orthorhombic Ca<sub>2</sub>Pd<sub>2</sub>Pt in Immm; r2SCAN meta-GGA; atomic volume: 20.8 Å^3/atom
monoclinic Na<sub>2</sub>YUTe<sub>4</sub> in P2/m; r2SCAN+rVV10 shifted to the HSE06 gap; calculated energy difference ΔE (absorption onset minus band gap): 0.12 eV; lowest photon energy with direct absorption coefficient α<sub>dir</sub> ≥ 10 μm⁻¹: 1.75 eV; optical absorption coefficient for vertical transitions at a wavelength of 589 nm: 5.1 per μm; ideal solar cell efficiency for a 0.5 μm thick absorber with direct absorption only: 22.2 %